Simulation summary

Si–O bond cleavage in Si(OSiH3)2F-OSiH3 (a cluster model of SiO2) by H3PO4 together with H3O⁺ in aqueous solution, associative reaction path, 1 M etchant as a preformed complex, 3 added explicit waters by PBE0-D3(BJ)/SMD//B3LYP-D4 (remark: this method missed its lab check) => Gibbs energy change ΔG for forming the prereaction complex from the separated reactants at 25 °C 28.6 kJ mol⁻¹, activation free energy from the separated reactants to the first transition state (Si–O bond formation) at 25 °C 66.1 kJ mol⁻¹, free energy of intermediate 1 (adduct) at 25 °C with respect to the separated reactants 54.3 kJ mol⁻¹, G_rel of the 2nd TS (H transfer, 25 °C, reference: reactants at infinite separation) 61.5 kJ mol⁻¹, relative Gibbs energy of TS3 (Si-O scission, 25 °C, separated reactants = 0) 70.1 kJ mol⁻¹
aqueous cleavage of the Si-H bond in SiH2(SiH3)-H (Si cluster model) by HF with H3O⁺, microsolvated by 3 additional H2O, c(preassociated etchant) = 1 mol/L, direct path without an adduct by LC-ωPBE-D3(BJ)/SMD//B3LYP-D4 (remark: this method missed its lab check) => Gibbs energy change ΔG for forming the prereaction complex from the separated reactants at 25 °C 30.2 kJ mol⁻¹, transition-state Gibbs energy with respect to the separated reactants at 25 °C (Si-F bond forming, Si-H bond breaking, 3 hydrogen transfers) 101.3 kJ mol⁻¹, ΔG of the product complex vs. separated reactants (25 °C) -37.5 kJ mol⁻¹
the aqueous cleavage of the Sn-O bond of Sn(CH3)(OH)2-OSn(OH)2CH3 (a cluster model of a tin-oxo resist) by NH3, 3 further explicit waters, etchant at 1 mol/L, a path on which the metal first binds the new group by ωB97M-V/SMD//B3LYP-D4 (remark: this method missed its lab check; includes the metal's uptake of water; the metal may hold too few waters; forms with a further bridge, which can be much lower, were left out) => Gibbs energy change ΔG for forming the prereaction complex from the separated reactants at 25 °C -13.8 kJ mol⁻¹, activation free energy from the separated reactants to the first transition state (Sn–N bond formation) at 25 °C 4.4 kJ mol⁻¹, relative Gibbs energy ΔG of the intermediate (bond uncleaved, incoming non-water group bound to the metal, 25 °C, separated reactants as zero) -32.5 kJ mol⁻¹, Gibbs free energy of TS2 (Sn–O bond cleavage) relative to the separated reactants at 25 °C -8.8 kJ mol⁻¹, ΔG of the product complex vs. separated reactants (25 °C) -13.5 kJ mol⁻¹